formula; symmetry; case; theory; remark; result; experimental value
rutile GeO2; P42/mnm; (110) surface, 12.7 Å film; PBEsol; -; electron affinity 6.73 eV; -
TiTaMo2; Imm2; -; PBEsol; -; "electronic DOS in a window of about ±0.2 eV centered on the Fermi energy 0.853 states/eV per atom; mean Fermi velocity ⟨v_F⟩ 4.351 10⁵ m/s"; -
gold; -; (111) face, 7.1 Å film; PBE+D4; -; electronic DOS in a window of about ±0.2 eV centered on the Fermi energy 0.323 states/eV per atom; -
Cs3KAg4O4; Imm2; -; PBEsol; -; average distance from K to its 4 nearest neighbors 2.871 Å; -
strontium nitride chloride; R-3m; under +1% of biaxial strain in the (0001) plane; HSE06@PBE; -; "computed maximum gap around the Fermi energy 3.013 eV; computed E_gap (HOMO-LUMO) 3.013 eV"; -
SnGeSi2O8; P1; -; r²SCAN; -; E_form -2.32 eV/atom; -
ordered SnS1.5Se0.5; Cm; -; r2SCAN+D3(BJ); -; "cell length a 24.95 Å; unit-cell edge length b 3.704 Å; unit cell dimension c 6.403 Å; lattice angle β of the conventional cell 104.8 degrees"; -
zincblende boron nitride; -; (110) face, 6.4 Å film; PBE; -; electron affinity 4.27 eV; BN (cubic, F-43m): electron affinity = -0.3 eV
B2 cesium chloride; -; neutral F in an interstitial position, 32-atom cell; r2SCAN+rVV10; -; "total spin moment per cell 1 Bohr magnetons; largest local spin magnetic moment μ_spin 0.408 Bohr magnetons"; -
MoReSe4; Cm; sheet, 1 layer; PBE+D3(BJ); -; WF 4.33 eV; -
InGaSSe; R3m; -; SevenNet-0+D3(BJ) (machine-learned potential); -; "G_VRH 14.13 GPa; isotropic Young's modulus in the Voigt–Reuss–Hill (VRH) scheme 37.01 GPa; C11 72.95 GPa; C12 30.62 GPa; C13 13.60 GPa; C33 44.79 GPa"; -
Mg14AgSb; P-6m2; neutral Mg vacancy (next to 10 Mg and 2 Sb), 32-atom cell, from the pure elements; r²SCAN; -; formation enthalpy 0.61 eV; -
Sc6AlIn3N10; Amm2; -; PBE; -; m_e* 0.30 m_e; -
Nb6InPb; Pm-3; -; rev-vdW-DF2; -; computed bandgap energy 0.00 eV; -
PdNi; R-3m; -; EAM (force field); -; average volume per atom 13.2 A^3/atom; -
RuNiSi2; Pmn21; (010) face, 5.5 Å film; LDA; doubtful: it includes the strain energy of another functional's geometry; γ_surf 3.24 J m-2; -
YSc3AlN5; Cm; neutral Sc vacancy (site 3 of 3), 50-atom cell; PBEsol; doubtful; total spin moment per cell 1 Bohr magnetons; -
ordered Sc0.25Al0.75N; Cm; (010) face, 6.5 Å film; LDA; -; electron affinity 2.73 eV; -
PbCdTe2; R-3m; -; PBE; -; minimum optical phonon frequency ω_min at the Γ point (imaginary modes negative) 34.48 cm⁻¹; -
MoReS4; C2/m; -; r2SCAN+rVV10; doubtful: it includes the strain energy of another functional's geometry; E_form -0.73 eV/atom; -
rocksalt scandium antimonide; -; (001) face, 14.7 Å film; PW91; -; electronic DOS in a window of about ±0.2 eV centered on the Fermi energy 0.178 states/eV per atom; -
β-cristobalite silica; I-42d; N-on-O substitution, 1 in 16; PBEsol; -; "computed maximum gap around the Fermi energy 4.120 eV; computed E_gap (HOMO-LUMO) 0.661 eV"; undoped SiO2 (amorphous): band gap = 8.9 eV (approximate)
Zn5CdS2Se4; R3; -; MACE-MPA-0 (machine-learned potential); -; Debye temperature Θ_D from the average sound velocity 260.0 K; -
ordered In0.5Al0.5Sb; P3m1; (11-20) face, 9.1 Å film; PBE; -; "average nearest-neighbor distance 2.720 Å; slab thickness d between the centres of the outermost atoms 7.609 Å; minimum interatomic distance 2.658 Å"; -
Pb4Zr2TiSnO12; I4mm; -; MACE-MPA-0+D3(BJ) (machine-learned potential); -; average volume per atom 14.1 A^3/atom; -
Sn2Ge2SeS7; -; 2D form; PBE+D3+SOC; doubtful: it includes the strain energy of another functional's geometry; E_form -0.27 eV/atom; -
Co3Cu; I4/mmm; (100) face, 7.0 Å film; PBEsol; -; WF 4.81 eV; -
In2GaAl2As5; Cm; -; PBE0@PBE; -; "computed maximum gap around the Fermi energy 1.514 eV; computed E_gap (HOMO-LUMO) 1.514 eV"; -
rhodium germanide; P63mc; (11-20) face, 3.7 Å film; LDA; -; WF 5.10 eV; -
wurtzite GaN; P63mc; (10-10) surface, 11.2 Å film; PBE; -; γ_surf 1.56 J m-2; -
InGaAlAs3; P3m1; Si-on-Al substitution, 25% Si; LDA; doubtful; "total spin moment per cell 0.000 Bohr magnetons; largest local spin magnetic moment μ_spin 0.000 Bohr magnetons"; -
Cd2MnS3; Imm2; (010) face, 12.1 Å film; PBEsol; -; γ_surf 0.43 J m-2; -